Computed values

Q: What does DFT-r2SCAN give for an H atom (neighbours In at 1.79 Å (which has 5 O), Zn at 1.96 Å (3 O); nearest O at 2.50 and 2.74 Å) at an O vacancy holding one H (charge 0; as H on metal; the missing O was bonded to 2 In and 1 Ga; nearest metals Ga at 1.9 Å, In at 2.3 Å, Zn at 2.7 Å, In at 2.7 Å and In at 3.6 Å) in amorphous InGaZnO4 generated with a cooling rate of 270 K/ps (remark: not checked against measurements; a learned potential made the glass; it may ionize in a larger cell; this form is never the stable one in HSE06)?
A: The isotropic ¹H hyperfine coupling is 53.4 MHz, the principal ¹H hyperfine value (smallest in size) is 49.6 MHz, the principal ¹H hyperfine value (middle in size) is 50.2 MHz and the principal ¹H hyperfine value (largest in size) is 60.5 MHz.